Calculated properties

Within PBE, indium vanadium oxide (InVO₄) in I4₁/a (remark: doubtful: it includes the strain energy of another functional's geometry) is found to have a heat of formation of -1.92 eV/atom. ordered GaSb₀.₂₅As₀.₇₅ in P4̄3m was studied in GFN1-xTB (tight binding), where its volume equals 25.3 A^3/atom. Within r²SCAN, the Al_{Si} defect (site 4 of 5) in SnSi₅Ge₆ in Pm (substitution level 1/10) is found to have an energy of substitution of 0.24 eV. The Mn_{Cd} defect in zinc-blende CdSe (substitution level 1/16) was studied in PBE, where its highest spin moment of any atom equals 4.526 μB. Within PBE, the Cu_{Pt} defect in zirconium platinum silicide (ZrPtSi) in Pnma (substitution level 1/8) is found to have a calculated electronic gap between occupied and empty levels of 0.000 eV. A sheet of ScSbSeTe₂ in R3m (2-layer) was studied in PBE+D3(BJ) (remark: doubtful), where its DOS within ~0.2 eV of EF equals 0.226 states/eV per atom. The neutral Va_{Hf} defect (site 2 of 2) in aluminum hafnium carbide (Al₄Hf₃C₆) in R3̄m (vs. pure elements, 52 atoms/cell) was studied in SevenNet-0 (machine-learned potential), where its formation energy E_f equals 7.88 eV. Within revTPSS, a (101̄0) slab of aluminum indium nitride (Al₂InN₃) in P3̄m1 (13.1 Å thick layer) is found to have a calculated bandgap energy of 0.00 eV. A (010) slab of cobalt nickel silicide (CoNi₃Si₂) in P2₁/m (7.3 Å thick layer) was studied in LDA, where its DOS within ~0.2 eV of EF equals 0.698 states/eV per atom. AlBN₂(112̄0) in P3m1 (8.6 Å thick layer) was studied in TPSS (remark: doubtful: it includes the strain energy of another functional's geometry), where its surface formation energy equals 0.96 J m-2. Within SCAN, rock-salt CsCl(001) in Fm3̄m (13.8 Å thick layer) is found to have an IP of 6.10 eV. In the lab, CsCl (Pm-3m) shows an ionisation energy of 7.71 eV (photoelectric threshold). Within RPBE, Cs₂ZrPAs(010) in Immm (10.7 Å thick layer) is found to have a work function φ of 2.32 eV. Within PBE, the neutral Alᵢ defect in ordered Ga₀.₅Al₀.₅P₀.₇₅Sb₀.₂₅ in R3m (vs. pure elements, 32 atoms/cell) (remark: doubtful) is found to have a formation energy E_f of 1.87 eV. Within r²SCAN, ordered Mg₀.₂₅Zn₀.₂₅Cd₀.₅O in Pm is found to have a me* of 0.19 m₀. Within r²SCANh, CdMgSSe in R3m is found to have a calculated max. energy gap near EF of 2.555 eV and a calculated electronic gap between occupied and empty levels of 2.555 eV. Within PET-OMAD-S (machine-learned potential), LiNbO3-type ZnGeO3 in R3c is found to have a volume of 9.5 A^3/atom.